Simulation summary

indium gallium oxide (amorphous, 1 In per 5 Ga), O atom (neighbours Ga at 1.85 Å (which has 4 O), Ga at 1.90 Å (4 O), Ga at 1.92 Å (5 O); 3.09 Å from the defect) at an O vacancy holding one H (charge -1; as H on metal; the missing O was bonded to 3 Ga; nearest metals Ga at 1.8 Å, Ga at 1.8 Å, Ga at 2.6 Å, Ga at 3.4 Å and Ga at 3.5 Å)
functional: r²SCAN
remark: such values missed their lab check; a learned potential made the glass; metals trap two of the electrons, and in HSE06 such forms are almost never as stable as charge +1; includes a lasting rearrangement of the glass
quadrupole coupling C_Q of ¹⁷O: -3.95 MHz
field-gradient asymmetry η: 0.80